Calculated properties

a free-standing (010) film of 6 cation layers cut from monoclinic (P21/c) HfO2, with 1 HCl taken up on each face per 26 Å² cell by HSE06 on r2SCAN+rVV10 geometries (remark: not checked against measurements) → γ_surf (mean of both faces, relative to the crystal and free HCl at 0 K) 0.8 J m⁻², relative energy (references: bulk monoclinic P21/c and free HCl, 0 K) 221.3 meV per cation, ΔE_ads per HCl vs. the bare slab (exothermic if negative) -1.026 eV
V_O with added N near the a-HfO2/a-In3GaZn2O8 interface, 0.5 Å deep in a-In3GaZn2O8, measured from interface 2 by HSE06 (remark: one site in one model; one charge is only metastable; the glass itself may hold the carrier; this method missed its lab check) → ε(+1/0) − E_VBM, a-In3GaZn2O8 2.39 eV
IrSi (#62), unsupported Ø 0.58 nm nanowire with [010] axial orientation, made, 6-atom Ir3Si3 repeat unit by RPBE on rescaled r2SCAN geometries (remark: this method missed its lab check on elements' work functions) → work function 4.42 eV
Al(N(CH3)2)2* on Al/Ir-terminated IrAl(110) by RPBE//rev-vdW-DF2 (remark: the same calculation in rev-vdW-DF2 missed its lab check) → E_f (vs. Al(s), CH4(g), NH3(g), H2(g)) 2.71 eV
oxygen adatom on free-standing single-layer 1T-PtSe2 by r2SCAN+rVV10 (remark: not checked against measurements) → neutral-state formation energy with gaseous O2 as the reference phase -0.57 eV
a-InGaZnO4 at a low density of 4.75 g/cm³, O atom (neighbours Ga at 1.91 Å (which has 4 O), In at 2.14 Å (5 O), Zn at 2.20 Å (3 O), In at 2.21 Å (4 O); 2.54 Å from the defect) at an O vacancy holding one H (charge +1; as H on metal; the missing O was bonded to 1 In, 1 Ga and 2 Zn; nearest metals Zn at 1.7 Å, Zn at 1.9 Å, Ga at 2.2 Å, In at 2.5 Å and Zn at 3.1 Å) by r2SCAN (remark: such values missed their lab check; a learned potential made the glass) → ¹⁷O quadrupole coupling constant (C_Q) 2.10 MHz, quadrupolar asymmetry parameter ηQ 0.66
the reactant complex of the gas-phase abstraction MoOF4 + H → MoOF3 + HF, doublet by ωB97M-V//ωB97X-D3(BJ) (remark: not checked against measurements) → enthalpy change from the free reactants at 298 K 0.8 kJ mol⁻¹
SiO2/4H-SiC (polar faces, model 3), C atom (bonded to 4 Si at 1.88 Å; 6.4 Å into the 4H-SiC from the interface at the Si face (0001) of 4H-SiC) in a stack by HSE06 ΔSCF (remark: atoms' shifts narrowly missed their lab check; one small model of the interface) → C 1s binding energy shift relative to the average inside the 4H-SiC -0.02 eV
gaseous Ir(Me-amd)(CO)2, name: dicarbonyl(N,N'-dimethylacetamidinato)iridium by ωB97M-V//ωB97X-D3(BJ) → C(2p) character of the attached electron's orbital at the anion's equilibrium geometry 38 %, Ir(5d) character of the attached electron's orbital at the anion's equilibrium geometry 21 %, O(2p) character of the attached electron's orbital at the anion's equilibrium geometry 14 %, C(2s) character of the attached electron's orbital at the anion's equilibrium geometry 7 %, excess-electron MO fraction outside the free atoms' occupied AO shells (optimized anion) 13 %, rms radius of the added electron's orbital at the anion equilibrium geometry 2.3 Å
bare Ge(100), with buckled dimers (p(2×2)), surface Ge atom (bonded to 2 Ge, and to O of the adsorbate; 0.8 Å below the adsorbate-free surface's top heavy atom) beside reacted N2O (split into N2 (with no bond to the surface) and O (on Ge)), coverage 0.78 per nm² by r2SCAN on r2SCAN+rVV10 geometries (remark: other products may be lower; less sure, as electrons probably drifted into a level that the hole pulls down) → Bader charge on core-ionised Ge, counting the hole's positive charge 0.56 e
gadolinium-doped Al0.67Sc0.33N, rocksalt phase, doping level 12.5% of cation sites, fully relaxed, single Al26Sc16Gd6N48 SQS by LDA (remark: not checked against measurements) → lattice constant a 4.328 Å
ordinary Si-Si bond near the interface between SiO2 and Si(001) (model 3), 1.6 Å into Si from interface 1, site bonded to 1 O and 3 Si by TASK (remark: one site in one model; shallow levels aren't counted) → stable charge state throughout the Si band gap 0.00 e
one substitutional nitrogen atom on the molybdenum sublattice 4.6 Å below the hexagonal MoSi2(10-11) surface terminated by silicon, off-site relaxation of N by BEEF-vdW on rescaled rev-vdW-DF2 geometries (remark: the same calculation in rev-vdW-DF2 missed its lab check on pure metals) → substitutional impurity formation energy (μ_N set by gaseous NH3 minus 3/2 H2, μ_Mo by bulk solid Mo) 4.68 eV
Rh6 supported on trimethylsilylated α-cristobalite SiO2(101) with OSiMe3 and OH surface densities of 2.4 and 2.4 nm⁻², respectively, before reaction with the surface by PBEsol (remark: the same calculation in r2SCAN+rVV10 missed its lab check; may include a change of the surface itself; an atom lies within the surface; the flat form isn't level) → energy of the heaped or upright form less the flat-lying form -1.70 eV
neutral Ge atom interacting with a neutral Br atom in vacuum, collision: head-on, energy: CM frame, electronic state: lowest found by scalar-relativistic PBE0 (remark: not checked against measurements) → r_min at 1000 eV 0.602 Å, r_min at 3000 eV 0.4187 Å
the reaction CH2C* → CH2* + C* on Pt(111) by RPBE//rev-vdW-DF2 (remark: not checked against measurements) → reaction energy for separately adsorbed reactants and products 0.72 eV
gas-phase reaction TiCl3(NHiPr) → TiCl3(NH2) + propene by ωB97M(2)//PBE0-D3(BJ) (remark: not checked against measurements) → one-step enthalpic barrier at 298 K 266.3 kJ mol⁻¹
body-centered cubic Mo(111) with one adsorbed Cl atom in each surface cell, surface cell area 155 Å² by r2SCAN (remark: not checked against measurements) → k∥-conserving fraction of electron reflection 0.89, fraction of electrons undergoing interband reflection 0.47
dissociation of GeOF2⁻ into GeF2⁻ and O in the gas phase by ωB97M-V//ωB97X-D3(BJ) (remark: not checked against measurements) → fragmentation energy at 0 K 4.55 eV
monoclinic (P21/c) Hf0.5Zr0.5O2 with Al on 9.38% of the cation sites and P on 9.38% of the cation sites, stress-free, one quasi-random Hf13Zr13Al3P3O64 cell by PBEsol (remark: not checked against measurements) → ⟨ε∞⟩ 4.77
amorphous In-Ga-Zn oxide (In:Ga:Zn = 5:1:3), O atom (bonded to 3 In; 3.34 Å from the defect) at an O vacancy (charge 0; the missing O was bonded to 4 In; nearest metals In at 1.7 Å, In at 1.9 Å, In at 2.1 Å, In at 2.6 Å and Zn at 3.2 Å) by r2SCAN (remark: such values missed their lab check; a learned potential made the glass; it may ionize in a larger cell) → ¹⁷O quadrupole coupling constant (C_Q) 3.99 MHz, quadrupolar asymmetry parameter ηQ 0.66
W(110) with adsorbed HCO by rev-vdW-DF2 → q_ads (Bader) -1.27 e, ΔΦ (after minus before adsorption) at one adsorbate per 1.14 nm² -0.09 eV, highest adsorbate normal-mode frequency (harmonic approximation) 2967 1/cm
hexagonal La2O3 (P-3m1), Al on La's site, net spin 1 μB at charge +1 and 0 μB at charge 0 by HSE06 (remark: from an extrapolated curve; such values missed their lab check) → structural relaxation energy of the q = +1 state from the atomic positions of the q = 0 state 1.00 eV, Huang-Rhys parameter for charge state +1, from the relaxed geometry of charge state 0 37
SrCu2Ga (#166) by r2SCAN (remark: not checked against measurements) → product of bulk resistivity and electron mean free path for current along a, with constant mean free path 8.95 ×10⁻¹⁶ Ω m², resistivity–mean free path product for transport along c, constant-λ approximation 48.4 ×10⁻¹⁶ Ω m², direction-averaged ρ₀λ product (constant mean free path approximation) 12.3 ×10⁻¹⁶ Ω m²
As2Se3 (#12), point defect Ta_i by r2SCAN+rVV10 with HSE06 band edges (remark: a lower state may be missing; a further charge may be stable; this method missed its lab check) → q_min (lowest stable charge state) -1 e
a-InGaZnO (In:Ga:Zn = 2:1:1), O atom (bonded to 2 In and 2 Zn; 3.62 Å from the defect) at an O vacancy holding one H (charge -1; as H on metal; the missing O was bonded to 2 In and 2 Zn; nearest metals Zn at 1.5 Å, In at 2.1 Å, In at 2.2 Å, Zn at 2.4 Å and In at 3.4 Å) by r2SCAN (remark: not checked against measurements; a learned potential made the glass; it may ionize in a larger cell; metals trap two of the electrons, and in HSE06 such forms are almost never as stable as charge +1; without the cell's charged background, about 0.2 eV higher per unit of positive charge; with the core hole its sign may differ) → ΔEB(O 1s, initial state) with respect to the pristine-film O average -0.22 eV, initial-state ΔBE(O 1s) vs. the same atom without the defect -0.31 eV
(10-10) face of AlN with all outermost Al singly NH2-terminated and all outermost N singly H-terminated, reaction N-AlMe(OiPr)* + NH2 → N-Al(OiPr)(CH2)* + NH3 (hydrogen abstraction by a radical; following N-H* + AlMe2(OiPr) → N-AlMe(OiPr)* + CH4; the grafted Al is bonded to one N and one NH2 of the surface), simulation box cross-sectional area: 0.93 nm2 by transition-state theory on HSE06-D3(BJ)//r2SCAN+rVV10 (remark: not checked against measurements) → log10 of the reaction rate per free site (s⁻¹) from the gas phase at 1 Torr and 100 °C 3.1, log10 of the reaction rate per free site (s⁻¹) from the gas phase at 1 Torr and 200 °C 3.2, log10 of the reaction rate per free site (s⁻¹) from the gas phase at 1 Torr and 300 °C 3.2, log10 of the reaction rate per free site (s⁻¹) from the gas phase at 1 Torr and 400 °C 3.3, base-10 logarithm of the forward reaction rate constant (s⁻¹) from the adsorbed complex at 100 °C 9.9, base-10 logarithm of the forward reaction rate constant (s⁻¹) from the adsorbed complex at 200 °C 10.2
KAu4Sn2 (I-4c2), r2SCAN structure by r2SCAN + SOC + Boltzmann transport with a constant relaxation time (remark: the same calculation in r2SCAN missed its lab check on Hall coefficients for a constant mean free path) → ordinary Hall coefficient R0 at 295 K in a weak field parallel to a (negative for electron-like carriers) -3.19 ×10⁻¹⁰ m³/C, ordinary weak-field Hall coefficient at 295 K with the field along the c axis (negative for electron-like carriers) 11.1 ×10⁻¹⁰ m³/C, ordinary ⟨RH⟩ (295 K, B → 0, orientation average) 1.56 ×10⁻¹⁰ m³/C
an isolated pair of neutral F and Ba atoms, lowest electronic state found, relative to the separate atoms by scalar-relativistic CCSD(T) (remark: not checked against measurements) → interaction potential at an internuclear distance of 0.2 Å 8950.6 eV, interaction potential at an internuclear distance of 0.25 Å 5508.9 eV, interaction potential at an internuclear distance of 0.3 Å 3649.9 eV, interaction potential at an internuclear distance of 0.35 Å 2544.3 eV, interaction potential at an internuclear distance of 0.4 Å 1810.3 eV, interaction potential at an internuclear distance of 0.5 Å 962.8 eV
bare (-111) surface of monoclinic ZrO2, C atom (in C9H24HfN3; bonded to 3 H and C; one of 3 alike) of the adsorbed product of the step Hf(NEtMe)4 → Hf(NEtMe)3* + NEtMe*, adsorbate coverage of 0.75 per nm² by HSE06 ΔSCF on r2SCAN+rVV10 geometries (remark: not checked against measurements; the product may have lower forms) → C 1s binding energy shift relative to C bonded to 3 H and one C in gas-phase Hf(NEtMe)4 -0.15 eV
pristine Co(0001), MoO2Cl2 adsorbed on a full inhibitor layer of 3-hexyne (bound by hexyne → C6H9* + ½ H2; 3.4 per nm²), 1.47 nm² of surface per supercell by r2SCAN+rVV10 (remark: not checked against measurements) → molecular adsorption energy (negative if bound) -0.84 eV
perovskite SrHfO3 with 1 Al for Hf and 1 Ta for Hf in 8 formula units, lowest arrangement found, stress-free, space group P-1, pseudocubic axes a ≤ b ≤ c by PBEsol on r2SCAN+rVV10 geometries (remark: not checked against measurements) → site-averaged aa component of the Ta Born effective charge tensor 7.04 e, average Ta Born charge Z* parallel to b 6.97 e, mean Ta Born charge Z* parallel to the c axis 6.16 e, site-averaged aa component of the Al Born effective charge tensor 3.58 e, average Al Born charge Z* parallel to b 3.58 e, mean Al Born charge Z* parallel to the c axis 3.93 e